compound & symmetry & system & functional & remark & result \\
\hline
fluorite CaF2 & - & uniaxial strain ∥ [110]: +2%, transverse dimensions constant & r2SCAN & - & E_strain 2.342 meV/atom; uniaxial stress σ (positive in tension) 2.741 GPa \\
triclinic InPS3Se & P1 & uniaxially strained by -3% along [001] & N12 & - & E_strain 2.880 meV/atom; uniaxial stress σ (positive in tension) -1.056 GPa \\
RbMg4P2As & P4/mmm & +3.6% uniaxial strain along [100] & PBEsol+D3(BJ) & - & atomic volume 24 Å3/atom \\
rhombohedral CdZn4Se4Te & R3m & +1.6% biaxial strain parallel to (11-20) & PBEsol & - & atomic volume 25 Å3/atom \\
trigonal IrAg2CuAl4 & P3m1 & - & HSE06 & without LO-TO splitting & highest phonon wavenumber at q = 0 (without LO–TO splitting) 375 cm^-1 \\
Ga2AlSbTe3 & Cm & - & optB86b-vdW & doubtful: it includes the strain energy of another functional's geometry & E_f -0.3 eV atom⁻¹ \\
trigonal CoNiSn2 & P-3m1 & - & PBEsol & without LO-TO splitting & highest phonon wavenumber at q = 0 (without LO–TO splitting) 243 cm^-1 \\
CaCd3F4Cl4 & Pm & - & SevenNet-0+D3(BJ) (machine-learned potential) & - & highest phonon frequency at q = 0 for the cell used in the calculation 337.1 cm^-1; ΔH_mix relative to CdFCl (R-3m) and CaFCl (R-3m) -4.793 meV/atom \\